Calculated properties

r2SCAN gives PbTa5C3Ge3 (P3m1) a cell volume per atom of 18.3 Å3/atom.

MEAM (force field) gives CoFe5 (Amm2) (+0.8% axial strain in the [100] direction) a cell volume per atom of 11.7 Å3/atom.

PBEsol gives CrFe3PtNi (Pm) (remark: doubtful) a theoretical density of 11.15 g/cm^3, a mean distance to the closest neighbouring atom of 2.408 Å, a cell parameter a of 4.192 Å, a unit cell dimension b of 2.746 Å, a lattice parameter c of 6.198 Å and a lattice angle β of the conventional cell of 99.08 deg.

r2SCAN predicts that MgCo3V4O12 (Im-3) (remark: doubtful) has a DOS near EF (about ±0.4 eV) of 0.530 states/eV per atom and a near-EF spin polarization of 65.44 %.

HSE06 predicts that KAg2SbCl6 (R3) has a computed smallest valence-to-conduction band gap at the same k-point of 4.298 eV.

HSE06 gives BaAu3Si (P4/nmm) a computed band-gap energy of 0.00 eV.

OFR2 predicts that FeCo3Zn4 (P4/mmm) has a net spin moment of 0.77 μB per atom.

TPSS predicts that Cs2LiMnCl6 (Fm-3m) has an E_f of -1.61 eV atom⁻¹.

r2SCAN predicts that Mo3Se2S2 (C2/m) has a DOS near EF (about ±0.2 eV) of 0.660 states/eV per atom.

PBEsol predicts that PbHg2SSe2 (Cmc21) (remark: without LO-TO splitting) has a highest optical phonon frequency at Γ of 251 cm^-1.

r2SCAN gives MgAg2GeSe4 (I-42m) a cell volume per atom of 25.8 Å3/atom.

MGGAC predicts that LiTaI6 (C2/m) (remark: doubtful) has an electron band mass of 1.13 m₀.

TM predicts that PbVO3 (P21/m) (no spin) has a computed band-gap energy of 0.00 eV.

HSE06 gives Hf3Ti3CoSeS (P-6) ((0001) biaxial strain, ε∥ = +1.6%, ε⊥ = 0) a computed band-gap energy of 0.00 eV.

r2SCAN predicts that CaRuPb2O6 (R3) (ordered, space group R3, 71% unlike pairs) has a net spin moment of 0.21 μB per atom.

HSE06 predicts that Zn2Sb2O7 (C2/m) (-1.2% axial strain in the [001] direction) has a computed smallest valence-to-conduction band gap at the same k-point of 3.629 eV, a hole conductivity effective mass (directional harmonic mean) of 2.654 m₀, an energy relative to the unstrained structure of 0.296 meV per atom and a uniaxial stress (tension positive) of -0.427 GPa.

PBEsol predicts that Hg2Mg2S3Te (P4mm) has a computed band-gap energy of 0.00 eV.

rVV10 gives W2VSe4Te2 (P3m1) (-3% (0001) biaxial strain) a computed band-gap energy of 0.00 eV.

r²SCAN+D3(BJ) gives Ag3YGa2Se6 (I-4) (remark: doubtful: it includes the strain energy of another functional's geometry) an E_f of -0.73 eV atom⁻¹.

MACE-MPA-0 (machine-learned potential) predicts that Ga2AlB2As5 (P1) has a polycrystalline shear modulus in the Voigt-Reuss-Hill approximation of 36.22 GPa, a Hill-averaged Young's modulus of 93.04 GPa, a highest phonon frequency at q = 0 for the cell used in the calculation of 428.3 cm^-1, an energy relative to the Cm ordering with 42% unlike pairs of -2.452 meV per atom, a ν (Hill average) of 0.284 and a Vickers hardness (empirical model) of 5.469 GPa.

B1WC predicts that C14H16Cl2N2O6 (P-1) (at 2 GPa) has a computed smallest valence-to-conduction band gap at the same k-point of 2.524 eV.

r²SCAN-L gives γ-Ti3O5 (C2/c) (-3.6% uniaxial strain along [100]) a DOS near EF (about ±0.4 eV) of 0.689 states/eV per atom.

LDA gives 3R graphite (carbon) (-0.5% axial strain in the [11-20] direction) an energy relative to the unstrained structure of 1.052 meV per atom and a uniaxial stress (tension positive) of -5.522 GPa.

r2SCAN gives SnS (P63mc) an E_f of -0.28 eV atom⁻¹. As measured, SnS (Pnma) has a formation enthalpy of -100 kJ/mol (298 K).

GFN1-xTB (tight binding) predicts that Mo3S4Se2 (Cm) (-1.5% (001) biaxial strain) (remark: doubtful: it relaxed to a cell whose proportions differ from the given one's by over 8%) has a hole conductivity effective mass (directional harmonic mean) of 1.107 m₀, an energy relative to the unstrained structure of 2.440 meV per atom and an average in-plane stress (σxx + σyy)/2 (tensile > 0) of -1.496 GPa.

PET-OMAD-S (machine-learned potential) gives ZnRhSi2 (P4/nmm) a second-order elastic constant C44 of 24.67 GPa, a ν (Hill average) of 0.425, a longitudinal sound velocity vl (polycrystalline) of 5.090 km s⁻¹, an isotropic aggregate VS of 1.837 km s⁻¹ and a Debye temperature from elastic constants of 256.0 K.

r²SCAN+SOC gives KAgBa2Sb2 (P-6m2) a DOS near EF (about ±0.4 eV) of 0.240 states/eV per atom.

WC predicts that MgMnF6 (P312) (remark: doubtful) has a hole conductivity effective mass (directional harmonic mean) of 5.177 m₀.

HSE06 predicts that RbSeO2F (P21/m) (-1.6% (001) biaxial strain) has a cell volume per atom of 20.8 Å3/atom.

r2SCAN gives CaAuP (I-4m2) an E_f of -0.91 eV atom⁻¹.

PBEsol predicts that Fe6ZnSi (R-3m) has a net spin moment of 1.43 μB per atom.

r²SCAN+rVV10 predicts that Sn2As2Se5 (P-3m1) (ordered, space group P-3m1, 14% unlike pairs) has an energy relative to the P-3m1 ordering with 29% unlike pairs of 0.203 meV per atom.